Calculated properties

Compound & Space group & Case & Method & Remark & Result \\
\hline
Pt6Ge3Si & C2/m & neutral platinum vacancy (next to 3 Ge, 4 Pt and 2 Si), calculated in a cell of 30 atoms & HSE06 & - & density of states within about 0.4 eV of the Fermi energy 0.282 states/eV per atom \\
Ti3Fe5RuSi2Ge & Cm & - & PET-OMat-S+D3(BJ) (machine-learned potential) & - & compression modulus 241 GPa \\
RbSrCl3 & P4/mbm & - & PBEsol & - & compression modulus 23 GPa \\
CdZn4Se4Te(0 1 0) surface & Imm2 & thickness t = 8.2 Å & r2SCAN & - & electron affinity (EA) 3.71 eV \\
HfV2WN2 & P4mm & (110) surface, 4.3 Å film & r2SCAN & - & density of states within about 0.2 eV of the Fermi energy 0.887 states/eV per atom \\
Mg2GeSiO6 & P21/c & - & HISS & - & calculated VBM–CBM gap 7.46 eV \\
La3In2Ga2(0 1 0) surface & C2/m & thickness t = 8.3 Å & HSE12 & - & calculated VBM–CBM gap 0.00 eV \\
ScFeGe & I4/mmm & - & SevenNet-0 (machine-learned potential) & doubtful: it relaxed to a cell whose proportions differ from the given one's by over 8% & Hill-averaged shear modulus GH 31.47 GPa; isotropic Young's modulus in the Voigt–Reuss–Hill (VRH) scheme 84.96 GPa; elastic stiffness coefficient c11 123.7 GPa; elastic stiffness coefficient c12 90.43 GPa; elastic stiffness coefficient c13 61.77 GPa; elastic stiffness coefficient c33 174.5 GPa \\
HfZr3W4Ag4 & I4mm & - & PBEsol & - & cell volume per atom 17.7 Å³ per atom \\
Cu4Tl3InTe8 & C2 & - & SOGGA & - & calculated VBM–CBM gap 0.00 eV \\
SrAu2SiSe4 & I222 & (100) surface, 13.1 Å film & PET-OMAD-S (machine-learned potential) & - & surface energy 0.47 J/m2 \\
Ti2MoCu(1 1 0) surface & P4/mmm & thickness t = 6.7 Å & r2SCAN+SOC & doubtful: it includes the strain energy of another functional's geometry & surface energy 2.19 J/m2 \\
Hg3S2Se(11-20) surface & P3m1 & thickness t = 6.3 Å & rMS-RPBEl & doubtful: it includes the strain energy of another functional's geometry & surface energy 0.07 J/m2 \\
Ni2PbPtO6 & R3 & niobium substituting for lead, substitution level 1/4 & PBEsol+DMFT & - & largest long-lived d-shell local moment in the paramagnetic state 1.846 μB; maximum instantaneous local moment of a d shell 1.897 μB \\
UBiTe & P4/nmm & (001) surface, 8.9 Å film & HSE06 & - & vacuum work function 4.88 eV \\
Y4SiAs2Se & I-4m2 & (100) surface, 8.6 Å film & SOGGA & - & density of states within about 0.2 eV of the Fermi energy 0.157 states/eV per atom \\
TiWMo2Co12 & P-6m2 & tantalum substituting for molybdenum, substitution level 1/6 & PBEsol & - & density of states within about 0.4 eV of the Fermi energy 0.950 states/eV per atom \\
AlB4P3As2 & R3m & germanium substituting for phosphorus (site 1 of 3), substitution level 1/12 & HSE06 & doubtful: it includes the strain energy of another functional's geometry & substitution energy E_sub 1.76 eV \\
ReTe2 & - & neutral tellurium vacancy (site 3 of 4) in a sheet, Te-rich limit, 36-atom supercell & HSE06 & - & defect formation energy 2.71 eV \\
TiPd & - & (100)-oriented slab, thickness ≈ 11 Å, Pt substituted for the outermost Pd & LDA & - & vacuum work function 4.37 eV \\
Pt4Cu5(1 0 0) surface & I4/mmm & thickness t = 11.8 Å & r2SCAN & - & vacuum work function 4.77 eV \\
MgYRh & Pnma & zinc substituting for magnesium, substitution level 1/8 & r2SCAN+SOC & - & density of states within about 0.4 eV of the Fermi energy 0.486 states/eV per atom \\
ZrGe2O6 & - & (10-11) film, about 12 Å thick (on the ordered crystal's own axes) & HSE06 & - & electron affinity (EA) 3.30 eV \\
SnGe5Si8 & R3m & neutral silicon vacancy (site 8 of 8), calculated in a cell of 42 atoms & r2SCAN & doubtful: a label or description may not fit the structure that was computed & avg. 1NN radial relaxation around the defect (+ outward, − inward) -0.536 Å \\